With HSE06, we obtain for substitutional As on the S site (AsS) (site 1 of 3) in hexagonal La3MnGaS7 [#173] (1 out of 14) (remark: not the ground state) a theoretical widest gap near the Fermi level of 2.127 eV, a theoretical gap between filled and empty levels of 0.201 eV, a net spin moment of the cell of 9 μB and a largest spin moment on one atom of 4.409 μB.

With r²SCAN, we obtain for substitutional Cl on the S site (ClS) in monoclinic Li2BaSiSSe3 [#8] (1 out of 8) (remark: doubtful) a theoretical widest gap near the Fermi level of 1.330 eV.

With HLE17, we obtain for substitutional F on the O site (FO) in cubic BeO [#223] (1 out of 24) a theoretical widest gap near the Fermi level of 6.823 eV and a theoretical gap between filled and empty levels of 0.000 eV. Experimentally, undoped BeO (P63mc) has a band gap of 10.59 eV (ground-state structure, not zinc-blende; at Γ).

With DD-RSH-CAM, we obtain for a neutral Se vacancy (VSe) (next to 3 Ca, 1 Ge and 2 Sn) in monoclinic Ca2SnGeSe4 [#10] (supercell of 32 atoms) a theoretical widest gap near the Fermi level of 1.508 eV and a theoretical gap between filled and empty levels of 1.508 eV.